We ran DFT-PBE on TaNi$_3$ (space group I4/mmm) (at the lattice parameters of TaPd$_3$) and found that its average nearest-neighbor distance is 2.778 Å and its average distance from the Ni site to its 12 nearest neighbors is 2.802 Å.
When a sheet of IrO2 (+1% biaxial strain in its plane) is calculated with DFT-r2SCAN, the average nearest-neighbor distance is 2.027 Å, the thickness between the outermost atoms is 1.770 Å, the min. O–1NN distance is 2.027 Å and the maximum distance from O to its first-shell neighbors is 2.027 Å.
When hexagonal-diamond germanium (space group P6$_3$/mmc) (uniaxial [11$\bar{2}$0] strain of +3%, laterally clamped) is calculated with DFT-PBE, the average nearest-neighbor distance is 2.503 Å, the min. Ge–1NN distance is 2.503 Å and the maximum distance from Ge to its first-shell neighbors is 2.524 Å.
We ran DFT-r2SCAN on berthierite (FeSb$_2$S$_4$) (uniaxial [100] strain of -2.4%, laterally clamped) (remark: doubtful) and found that its average nearest-neighbor distance is 2.360 Å, its min. S–1NN distance is 2.241 Å and its maximum distance from S to its first-shell neighbors is 2.446 Å.
We ran DFT-PBEsol on β1-NiZn (space group P4/mmm) (uniaxial [100] strain of +3%, laterally clamped) and found that its average nearest-neighbor distance is 2.505 Å, its min. Ni–1NN distance is 2.505 Å and its maximum distance from Ni to its first-shell neighbors is 2.749 Å.
When alpha-aluminum(III) oxide (space group R$\bar{3}$c) (-3.6% (0001) biaxial strain, out-of-plane dimension fixed) is calculated with DFT-PBE, the average nearest-neighbor distance is 1.826 Å, the min. O–1NN distance is 1.826 Å and the maximum distance from O to its first-shell neighbors is 1.944 Å.
We ran DFT-PBEsol on a sheet of SnSSe (+1.2% biaxial strain in its plane) and found that its average nearest-neighbor distance is 2.638 Å, its thickness between the outermost atoms is 3.031 Å, its min. S–1NN distance is 2.609 Å and its maximum distance from S to its first-shell neighbors is 2.609 Å.
When SnSi$_7$C$_8$ (space group P3m1) ([0001]–[1$\bar{1}$00] shear strain: +1.5%) is calculated with DFT-PBE, the average nearest-neighbor distance is 1.905 Å, the min. C–1NN distance is 1.849 Å and the maximum distance from C to its first-shell neighbors is 2.056 Å.
We ran DFT-PBE on BaPd$_2$SbBi (space group Pmm2) (+2.4% (001) biaxial strain, out-of-plane dimension fixed) and found that its average nearest-neighbor distance is 2.967 Å, its min. Pd–1NN distance is 2.763 Å and its maximum distance from Pd to its first-shell neighbors is 2.870 Å.
We ran PBE+D3(BJ) on MoSSe (space group P$\bar{3}$m1) (-4.5% (0001) biaxial strain, out-of-plane dimension fixed) and found that its average nearest-neighbor distance is 2.415 Å, its min. Mo–1NN distance is 2.372 Å and its maximum distance from Mo to its first-shell neighbors is 2.499 Å.
When Zr$_2$S$_3$Se (space group P3m1) (at the lattice parameters of Mo$_2$S$_3$Se) is calculated with PBE+D3(BJ), the average nearest-neighbor distance is 2.512 Å and the average distance from the Zr site to its 6 nearest neighbors is 2.532 Å.
When ScPt3 (space group Pm-3m) (on the lattice of GdPt3) is calculated with DFT-PBEsol, the average nearest-neighbor distance is 2.885 Å and the average distance from the Sc site to its 12 nearest neighbors is 2.885 Å.
When ZrHfSi$_2$ (space group Pmmm) (at the lattice parameters of ZrTiSi$_2$) is calculated with DFT-PBE, the average nearest-neighbor distance is 2.705 Å and the average distance from the Hf site to its 12 nearest neighbors is 2.869 Å.
We ran DFT-PBEsol on FePtB$_2$ (space group Imma) (at the lattice parameters of FeNiB$_2$) and found that its average nearest-neighbor distance is 1.905 Å and its average distance from the Pt site to its 7 nearest neighbors is 2.171 Å.
We ran DFT-PBE on β′-AuZn (+2% (001) biaxial strain, out-of-plane dimension fixed) and found that its average nearest-neighbor distance is 2.799 Å, its min. Zn–1NN distance is 2.799 Å and its maximum distance from Zn to its first-shell neighbors is 2.799 Å.
When Mg$_2$LaTe$_3$F (space group P$\bar{6}$m2) (+2.4% (0001) biaxial strain, out-of-plane dimension fixed) is calculated with DFT-PBEsol, the average nearest-neighbor distance is 2.848 Å, the min. Mg–1NN distance is 2.981 Å and the maximum distance from Mg to its first-shell neighbors is 3.024 Å.